With r2SCAN meta-GGA, we obtain for rhombohedral Cd1 F6 Mo1 in R-3, rhombohedral a net magnetization of 0.25 μB per atom. Calculations on cubic Ga1 Mn1 Rh2 in Fm-3m, cubic (+0.75% axial strain in the [001] direction) with DFT (PBEsol) yield a net magnetization of 1.02 μB per atom.